DFT results

Al (111) grown on CuAu3 (111) by r2SCAN+rVV10 → work of separation 2.91 J/m², shortest distance across 2.65 Å, contact potential -1.03 eV
HfO2 (010) (Pbca) grown on triclinic HfZrO4 (001) [baddeleyite (001)], lattice match 2 by r2SCAN+rVV10 → work of separation 3.25 J/m², shortest distance across 2.06 Å, interface dipole 0.399 eV
Cmcm ZrGe2(010) on F-43m CdSe(100) by r2SCAN+rVV10 → shortest distance across 2.69 Å, interface dipole -2.62 eV
K2Se (110) grown on BaZrO3 (110) by r2SCAN+rVV10 → work of separation 0.913 J/m², shortest distance across 2.51 Å, interface dipole -1.35 eV
SnS on WSTe by r2SCAN+rVV10 with HSE06 band edges (remark: this method failed a lab check: barrier for holes) → hole barrier from the lower sheet into the upper 0.415 eV
HfO2 (010) (Pbca) on a Si (110) substrate by r2SCAN+rVV10 with HSE06 band edges → valence offset (film less substrate) -4.31 eV, conduction offset (film less substrate) 0.584 eV [measured: the interface of Si with HfO2: valence band offset = 3.04 eV (Si's edge is the higher, high-k gate stack on Si), conduction band offset = 1.5 eV (HfO2's edge is the higher, film, XPS)]
Pm-3m TbHg(111) on R-3 In6WO12(0001) by r2SCAN+rVV10 (remark: this method failed a lab check: work of separation) → work of separation 2.42 J/m²
Pm-3m FeNi3(100) on P3121 GeO2(10-11) by r2SCAN+rVV10 with HSE06 band edges (remark: this method failed a lab check: a barrier's change between two metals on one substrate) → electron barrier 1.18 eV, hole barrier 4.26 eV
I41/amd Mo2N(100) on I-42m Ag2ZnSnS4(110) by r2SCAN+rVV10 (remark: this method failed a lab check: work of separation) → work of separation 1.88 J/m²
Ge/Si0.0625Ge0.9375 on Si(110) by HSE06 + spin-orbit coupling → electron barrier from the first layer into the second -0.00444 eV, hole barrier from the first layer into the second 0.0881 eV, calculated first layer's gap 0.173 eV, calculated second layer's gap 0.257 eV
I4/mmm Bi2O2Se(101) on P42/mnm MgF2(110) by r2SCAN+rVV10 → work of separation 0.404 J/m², shortest distance across 2.06 Å, interface dipole -1.46 eV
hexagonal CdSe (11-20) on a BaGeF6 (10-10) substrate by r2SCAN+rVV10 with HSE06 band edges → valence offset (film less substrate) 4.92 eV, conduction offset (film less substrate) -2.18 eV
Bi3Se4 (0001)/hexagonal ZnS (0001)A [4H polytype] contact by r2SCAN+rVV10 with HSE06 band edges (remark: this method failed a lab check: a barrier's change between two metals on one substrate) → electron barrier 0.941 eV, hole barrier 2.50 eV
I4/mcm Hf2Ge(112) on Fm-3m Rh(111) by r2SCAN+rVV10 → work of separation 4.89 J/m², shortest distance across 2.43 Å, contact potential -1.51 eV
ZnTiO3 (0001)/Pt3Sn (111) interface by r2SCAN+rVV10 → spacing 1.93 Å
V3Ge on a Si (001) substrate by r2SCAN meta-GGA → interface energy 0.974 J/m²
Im-3m Na(110) on C2/c Cu6Sn5(100), fit 2 by r2SCAN+rVV10 → work of separation 1.16 J/m², shortest distance across 2.84 Å, contact potential -1.69 eV
silver in copper at 750 K by r2SCAN meta-GGA → free energy of segregation to grain boundaries -0.355 eV, segregation energy at the deepest site -0.613 eV, volume added per dissolved atom 6.21 Å³
LaOCl on SbI3 by HSE06 with r2SCAN's spin-orbit shift → calculated lower sheet's gap 2.42 eV, calculated upper sheet's gap 5.90 eV
LuFe4Ge2 [Pnnm] by r2SCAN meta-GGA → density 8.82 g/cm³, energy above competing phases 28 meV/atom, cohesive energy 4.67 eV/atom, states at Fermi level 0.45 per eV per atom
bilayer MnGeTe3 by r2SCAN+rVV10 → normal stiffness 46.4 GPa/nm, shear stiffness 9.28 GPa/nm, gap between the layers' outermost nuclei 3.29 Å
MoSc on amorphous HfO2 by r2SCAN meta-GGA (remark: a learned potential made the glass) → work function of the parted electrode 3.17 eV, unrelaxed work of separation 3.68 J/m²
junction between Sn0.0625Si0.9375 and Ge0.6875Si0.3125, strained to Si0.5Ge0.5 (001) by HSE06 + spin-orbit coupling → electron barrier from the first layer into the second 0.421 eV, hole barrier from the first layer into the second -0.388 eV, calculated first layer's gap 0.859 eV, calculated second layer's gap 0.892 eV
δ-NbN (100)/SrGeO3 (10-1) contact by r2SCAN+rVV10 with HSE06 band edges (remark: this method failed a lab check: a barrier's change between two metals on one substrate) → electron barrier 0.496 eV, hole barrier 4.77 eV